First-principles data

| Formula | Space group | Case | Theory | Result |
|---|---|---|---|---|
| Ba2PtO | I-4m2 | - | PET-MAD, harmonic (on a structure that the potential relaxed and DFT didn't) | lowest optical phonon at Γ (negative if imaginary) by a learned potential 51 cm⁻¹; highest phonon at Γ without the LO shift by a learned potential 346 cm⁻¹; lowest phonon among the waves that double the cell (negative if imaginary) by a learned potential -10 cm⁻¹; most imaginary phonon (negative, or 0 if there is none) by a learned potential -10 cm⁻¹; top of the phonon spectrum by a learned potential 401 cm⁻¹ |
| Cs₄ZnGe₃Cl₁₂ | R3m | - | a learned potential, harmonic, on a structure that the potential relaxed and DFT didn't | lowest optical phonon at Γ (negative if imaginary) by a learned potential 23 cm⁻¹; highest phonon at Γ without the LO shift by a learned potential 318 cm⁻¹; lowest phonon among the waves that double the cell (negative if imaginary) by a learned potential -29 cm⁻¹; most imaginary phonon (negative, or 0 if there is none) by a learned potential -29 cm⁻¹; top of the phonon spectrum by a learned potential 324 cm⁻¹ |
| BiBr | P6₃/mmc | - | PET-MAD, harmonic (on a structure that the potential relaxed and DFT didn't) | lowest optical phonon at Γ (negative if imaginary) by a learned potential 2 cm⁻¹; highest phonon at Γ without the LO shift by a learned potential 217 cm⁻¹; lowest phonon among the waves that double the cell (negative if imaginary) by a learned potential -15 cm⁻¹; most imaginary phonon (negative, or 0 if there is none) by a learned potential -17 cm⁻¹; top of the phonon spectrum by a learned potential 217 cm⁻¹ |
| MoO₅H₄ | Pmn2₁ | - | a learned potential, harmonic, on a structure that the potential relaxed and DFT didn't | lowest optical phonon at Γ (negative if imaginary) by a learned potential -128 cm⁻¹; highest phonon at Γ without the LO shift by a learned potential 3665 cm⁻¹; lowest phonon among the waves that double the cell (negative if imaginary) by a learned potential -115 cm⁻¹; most imaginary phonon (negative, or 0 if there is none) by a learned potential -128 cm⁻¹; top of the phonon spectrum by a learned potential 3665 cm⁻¹ |
| CsZr3RuSb3 | P63/m | - | a learned potential, harmonic, on a structure that the potential relaxed and DFT didn't | lowest optical phonon at Γ (negative if imaginary) by a learned potential -84 cm⁻¹; highest phonon at Γ without the LO shift by a learned potential 255 cm⁻¹; lowest phonon among the waves that double the cell (negative if imaginary) by a learned potential -82 cm⁻¹; most imaginary phonon (negative, or 0 if there is none) by a learned potential -87 cm⁻¹; top of the phonon spectrum by a learned potential 256 cm⁻¹ |
| Ta₃Ir₃Sb₄ | I4̄3d | element: Sb | a learned potential, harmonic, on a structure that the potential relaxed and DFT didn't | lowest optical phonon at Γ (negative if imaginary) by a learned potential 58 cm⁻¹; highest phonon at Γ without the LO shift by a learned potential 256 cm⁻¹; lowest phonon among the waves that double the cell (negative if imaginary) by a learned potential 41 cm⁻¹; most imaginary phonon (negative, or 0 if there is none) by a learned potential 0 cm⁻¹; top of the phonon spectrum by a learned potential 256 cm⁻¹; mean phonon frequency by a learned potential 134 cm⁻¹ |
| KAu₄Tl₄ | P4₂/nmc | element: K | a learned potential, harmonic, on a structure that the potential relaxed and DFT didn't | lowest optical phonon at Γ (negative if imaginary) by a learned potential -24 cm⁻¹; highest phonon at Γ without the LO shift by a learned potential 157 cm⁻¹; lowest phonon among the waves that double the cell (negative if imaginary) by a learned potential -18 cm⁻¹; most imaginary phonon (negative, or 0 if there is none) by a learned potential -24 cm⁻¹; top of the phonon spectrum by a learned potential 157 cm⁻¹ |
| Ca2InS2Br3 | C2/m | - | PET-MAD, harmonic (on a structure that the potential relaxed and DFT didn't) | lowest optical phonon at Γ (negative if imaginary) by a learned potential 25 cm⁻¹; highest phonon at Γ without the LO shift by a learned potential 351 cm⁻¹; lowest phonon among the waves that double the cell (negative if imaginary) by a learned potential 11 cm⁻¹; most imaginary phonon (negative, or 0 if there is none) by a learned potential 0 cm⁻¹; top of the phonon spectrum by a learned potential 357 cm⁻¹; mean phonon frequency by a learned potential 153 cm⁻¹ |